Simulation summary

At the HSE06 level, silicon-site scandium paired with silicon-site gallium in 4H-silicon carbide (in its lowest form at each charge) (remark: not checked against measurements) shows a charge-state -1 relaxation volume, Fermi level pinned to the valence band edge of 13.5 Å^3, a charge-state -1 relaxation volume, Fermi level pinned to the conduction band edge of 13.2 Å^3, a slope of defect formation energy vs. (001) biaxial tensile strain, charge state -1, Fermi level at VBM of -396 meV/%, a strain derivative of the defect formation energy for uniaxial stress along [100] (tensile strain positive), charge state -1, E_F at the VBM, minimum over defect orientations of -163 meV/% and a max. dE_f/dε over orientations (uniaxial stress ∥ [100], tensile ε > 0, q = -1, E_F = E_VBM) of -153 meV/%.
According to DD-r2SCAN, aluminum-site zinc paired with nitrogen-site sulfur in aluminum nitride (AlN) (in its lowest form at each charge) (remark: not checked against measurements) has a relaxation volume in charge state 0 of 14.8 Å^3, a dE_f/dε for biaxial strain in the (001) plane, tension positive, q = 0 of -292 meV/%, a lowest slope of formation energy vs. tensile strain among defect orientations, uniaxial stress along [100], charge 0 of -113 meV/% and a highest slope of formation energy vs. tensile strain among defect orientations, uniaxial stress along [100], charge 0 of -100 meV/%.
At the r²SCAN level, an iron interstitial defect in anatase titanium dioxide (in the lowest form on its migration path) (remark: not checked against measurements) shows a charge-state +3 relaxation volume, Fermi level pinned to the valence band edge of 11.9 Å^3 and a charge-state +3 relaxation volume, Fermi level pinned to the conduction band edge of 10.3 Å^3.
At the PBEsol level, a sulfur interstitial defect in sinoite (disilicon dinitride oxide) (in the lowest form on its migration path) (remark: not checked against measurements) shows a charge-state -2 relaxation volume, Fermi level pinned to the valence band edge of 17.8 Å^3 and a charge-state -2 relaxation volume, Fermi level pinned to the conduction band edge of -3.0 Å^3.
According to r²SCAN, a hydrogen interstitial defect paired with zirconium-site yttrium in HZO (HfZrO₄) (space group Pc) (an ordered alloy, in its lowest form at each charge) (remark: not checked against measurements) has a charge-state -2 relaxation volume, Fermi level pinned to the valence band edge of 9.2 Å^3, a charge-state -2 relaxation volume, Fermi level pinned to the conduction band edge of 5.0 Å^3, a slope of defect formation energy vs. (001) biaxial tensile strain, charge state -2, Fermi level at VBM of -68 meV/% and a ∂E_form/∂ε for [100] uniaxial loading with free lateral relaxation, tensile strain positive, charge -2, Fermi energy at the VBM of 30 meV/%.
According to RPBE, an iron substitutional in niobium (Nb) (remark: the same calculation in PBEsol missed its lab check) has a V_rel of -7.9 Å^3, a formation energy sensitivity to equibiaxial tensile strain in the (110) plane, ∂E_form/∂ε of 42 meV/% and a dE_f/dε (uniaxial stress ∥ [100], tensile ε > 0) of 24 meV/%.
According to HSE06, Ca on Al's site next to Zr on Al's site in alpha-Al2O3 (space group R-3c) (in its lowest form at each charge) (remark: not checked against measurements) has a relaxation volume in charge state 0 of 22.6 Å^3, a dE_f/dε for biaxial strain in the (001) plane, tension positive, q = 0 of -686 meV/% and a strain derivative of the defect formation energy under uniaxial tension along [100], charge state 0 of -241 meV/%.
At the r²SCAN level, an argon interstitial defect in hexagonal Al1 C1 Ti2 (space group P6₃/mmc) (most stable site, Ar next to 2 Ti and 3 Al, host Al displaced off the lattice sites) (remark: rough, from a coarse k-mesh) shows a V_rel of 14.2 Å^3.
At the RPBE level, Mg on Ag's site next to a vacancy of Ag in Ag (space group Fm-3m) (in the lowest form on its migration path) (remark: the same calculation in PBEsol missed its lab check) shows a V_rel of -4.7 Å^3.
According to DD-r2SCAN, gallium on the antimony site paired with gallium on the antimony site in gallium antimonide (GaSb) (in its lowest form at each charge) (remark: not checked against measurements) has a charge-state -2 relaxation volume, Fermi level pinned to the valence band edge of -18.0 Å^3, a charge-state -2 relaxation volume, Fermi level pinned to the conduction band edge of -64.5 Å^3, a minimum dE_f/dε over defect orientations for biaxial tensile strain in the (001) plane, q = -2, E_F at the VBM of 33 meV/%, a maximum dE_f/dε over defect orientations for biaxial tensile strain in the (001) plane, q = -2, E_F at the VBM of 147 meV/%, a strain derivative of the defect formation energy for uniaxial stress along [110] (tensile strain positive), charge state -2, E_F at the VBM, minimum over defect orientations of 11 meV/% and a max. dE_f/dε over orientations (uniaxial stress ∥ [110], tensile ε > 0, q = -2, E_F = E_VBM) of 144 meV/%.
At the HSE06 level, a vacancy on the lanthanum sublattice paired with aluminum-site hafnium in rhombohedral lanthanum aluminate (space group R3̄c) (in its lowest form at each charge) (remark: rough, as the host's stress is far from linear; not checked against measurements) shows a charge-state -2 relaxation volume, Fermi level pinned to the valence band edge of 13.9 Å^3, a charge-state -2 relaxation volume, Fermi level pinned to the conduction band edge of 16.8 Å^3, a slope of defect formation energy vs. (001) biaxial tensile strain, charge state -2, Fermi level at VBM of -224 meV/%, a strain derivative of the defect formation energy for uniaxial stress along [100] (tensile strain positive), charge state -2, E_F at the VBM, minimum over defect orientations of -88 meV/% and a max. dE_f/dε over orientations (uniaxial stress ∥ [100], tensile ε > 0, q = -2, E_F = E_VBM) of -19 meV/%.
At the r²SCAN level, F migration by the interstitial mechanism in HfC (space group Fm-3m) (at rest F takes a site of C and pushes that atom out, at the highest saddle for diffusion in three dimensions, F next to 1 C) (remark: rough, from a coarse k-mesh) shows a V_rel of 12.6 Å^3.
According to HSE06, silicon on the hafnium site paired with oxygen-site nitrogen in zircon-type hafnium silicate (in its lowest form at each charge) (remark: not checked against measurements) has a charge-state +1 relaxation volume, Fermi level pinned to the valence band edge of -8.8 Å^3, a charge-state +1 relaxation volume, Fermi level pinned to the conduction band edge of -4.8 Å^3, a slope of defect formation energy vs. (001) biaxial tensile strain, charge state +1, Fermi level at VBM of 309 meV/%, a strain derivative of the defect formation energy for uniaxial stress along [100] (tensile strain positive), charge state +1, E_F at the VBM, minimum over defect orientations of 132 meV/% and a max. dE_f/dε over orientations (uniaxial stress ∥ [100], tensile ε > 0, q = +1, E_F = E_VBM) of 162 meV/%.
According to HSE06, phosphorus-site tin in gallium phosphide (GaP) (in its lowest form at each charge) (remark: the spin is unsure; not checked against measurements) has a charge-state +1 relaxation volume, Fermi level pinned to the valence band edge of 16.9 Å^3, a charge-state +1 relaxation volume, Fermi level pinned to the conduction band edge of 13.7 Å^3, a slope of defect formation energy vs. (001) biaxial tensile strain, charge state +1, Fermi level at VBM of -106 meV/%, a strain derivative of the defect formation energy for uniaxial stress along [110] (tensile strain positive), charge state +1, E_F at the VBM, minimum over defect orientations of -75 meV/% and a max. dE_f/dε over orientations (uniaxial stress ∥ [110], tensile ε > 0, q = +1, E_F = E_VBM) of -29 meV/%.
According to DD-r2SCAN, a vacancy on the oxygen sublattice paired with copper-site zinc in cubic cuprous oxide (Cu₂O) (space group Pn3̄m) (in its lowest form at each charge) (remark: not checked against measurements) has a charge-state +1 relaxation volume, Fermi level pinned to the valence band edge of -16.8 Å^3, a charge-state +1 relaxation volume, Fermi level pinned to the conduction band edge of -13.5 Å^3, a slope of defect formation energy vs. (001) biaxial tensile strain, charge state +1, Fermi level at VBM of 33 meV/% and a ∂E_form/∂ε for [110] uniaxial loading with free lateral relaxation, tensile strain positive, charge +1, Fermi energy at the VBM of 9 meV/%.
At the r²SCAN level, tin-site gallium paired with oxygen-site fluorine in rutile tin dioxide (in its lowest form at each charge) (remark: not checked against measurements) shows a relaxation volume in charge state 0 of -4.2 Å^3, a dE_f/dε for biaxial strain in the (001) plane, tension positive, q = 0 of 52 meV/% and a strain derivative of the defect formation energy under uniaxial tension along [100], charge state 0 of 10 meV/%.
At the r²SCAN level, a platinum interstitial defect in gallium arsenide (GaAs) (in the lowest form on its migration path) (remark: this method missed its lab check) shows a relaxation volume in charge state 0 of 17.5 Å^3.
At the HSE06 level, a selenium substitutional in germanium (Ge) (in its lowest form at each charge) shows a charge-state +2 relaxation volume, Fermi level pinned to the valence band edge of 9.6 Å^3, a charge-state +2 relaxation volume, Fermi level pinned to the conduction band edge of 25.8 Å^3, a slope of defect formation energy vs. (001) biaxial tensile strain, charge state +2, Fermi level at VBM of -57 meV/% and a ∂E_form/∂ε for [110] uniaxial loading with free lateral relaxation, tensile strain positive, charge +2, Fermi energy at the VBM of -28 meV/%.
At the DD-r2SCAN level, a vacancy on the phosphorus sublattice paired with indium-site silicon in indium phosphide (InP) (in its lowest form at each charge) (remark: the pair may not be bound) shows a charge-state +2 relaxation volume, Fermi level pinned to the valence band edge of -3.3 Å^3, a charge-state +2 relaxation volume, Fermi level pinned to the conduction band edge of 24.8 Å^3, a slope of defect formation energy vs. (001) biaxial tensile strain, charge state +2, Fermi level at VBM of 13 meV/%, a strain derivative of the defect formation energy for uniaxial stress along [110] (tensile strain positive), charge state +2, E_F at the VBM, minimum over defect orientations of -8 meV/% and a max. dE_f/dε over orientations (uniaxial stress ∥ [110], tensile ε > 0, q = +2, E_F = E_VBM) of 21 meV/%.
According to DD-r2SCAN, zirconium-site magnesium paired with oxygen-site carbon in m-zirconia (in its lowest form at each charge) (remark: not checked against measurements) has a charge-state +4 relaxation volume, Fermi level pinned to the valence band edge of 9.5 Å^3, a charge-state +4 relaxation volume, Fermi level pinned to the conduction band edge of 10.7 Å^3, a slope of defect formation energy vs. (001) biaxial tensile strain, charge state +4, Fermi level at VBM of -62 meV/% and a ∂E_form/∂ε for [100] uniaxial loading with free lateral relaxation, tensile strain positive, charge +4, Fermi energy at the VBM of 57 meV/%.
At the HSE06 level, Ca on Y's site next to a vacancy of O in cubic Y2O3 (space group Ia-3) (in its lowest form at each charge) (remark: not checked against measurements) shows a charge-state -1 relaxation volume, Fermi level pinned to the valence band edge of 4.5 Å^3, a charge-state -1 relaxation volume, Fermi level pinned to the conduction band edge of -0.1 Å^3, a minimum dE_f/dε over defect orientations for biaxial tensile strain in the (001) plane, q = -1, E_F at the VBM of -51 meV/%, a maximum dE_f/dε over defect orientations for biaxial tensile strain in the (001) plane, q = -1, E_F at the VBM of -37 meV/%, a strain derivative of the defect formation energy for uniaxial stress along [110] (tensile strain positive), charge state -1, E_F at the VBM, minimum over defect orientations of -32 meV/% and a max. dE_f/dε over orientations (uniaxial stress ∥ [110], tensile ε > 0, q = -1, E_F = E_VBM) of -5 meV/%.
According to r²SCAN, gallium-site manganese paired with gallium-site cadmium in gallium nitride (GaN) (in its lowest form at each charge) (remark: not checked against measurements) has a relaxation volume in charge state 0 of 7.5 Å^3, a dE_f/dε for biaxial strain in the (001) plane, tension positive, q = 0 of -179 meV/%, a lowest slope of formation energy vs. tensile strain among defect orientations, uniaxial stress along [100], charge 0 of -97 meV/% and a highest slope of formation energy vs. tensile strain among defect orientations, uniaxial stress along [100], charge 0 of -42 meV/%.
According to HSE06, a hafnium substitutional in cubic carbon (C) (space group Fd3̄m) (in its lowest form at each charge) has a relaxation volume in charge state 0 of 15.7 Å^3, a dE_f/dε for biaxial strain in the (001) plane, tension positive, q = 0 of -809 meV/%, a lowest slope of formation energy vs. tensile strain among defect orientations, uniaxial stress along [110], charge 0 of -523 meV/% and a highest slope of formation energy vs. tensile strain among defect orientations, uniaxial stress along [110], charge 0 of -278 meV/%.
According to r²SCAN, He bound to the Rh vacancy in orthorhombic rhodium silicide (RhSi) (space group Pnma) (He next to 6 Si and 4 Rh) (remark: rough, from a coarse k-mesh) has a V_rel of -0.1 Å^3.